Computed values

[r2SCAN+rVV10] Ba2PCl (R-3m): E_f = -2.0 eV per atom
[r2SCAN+rVV10] Te3Zr (P21/m): E_f = -0.8 eV per atom
[r²SCAN] Ca2H5Ir (I4mm): E_f = -0.7 eV per atom
[r²SCAN] Bi2MgO6Ti (R3): E_f = -2.3 eV per atom
[r2SCAN+rVV10] BO3Tl (C2/c): E_f = -1.7 eV per atom
[r²SCAN] AlCSSc (P63mc): E_f = -1.1 eV per atom
[r²SCAN] AsCuMg (P4/nmm): E_f = -0.4 eV per atom
[r²SCAN] Mg3Rh (P63cm): E_f = -0.3 eV per atom
[r²SCAN] Ir2PbTh2 (P4/mbm): E_f = -0.9 eV per atom
[r²SCAN] O4PSb (P21/m): E_f = -2.0 eV per atom
[r2SCAN+rVV10] HfSeZr (P4/nmm): E_f = -0.9 eV per atom
[r²SCAN] AlAsO4 (I41md): E_f = -2.2 eV per atom; vs lab value: AlAsO4 (P3121): formation enthalpy = -1431.1 kJ/mol, or -2.4721 eV/atom (298.15 K)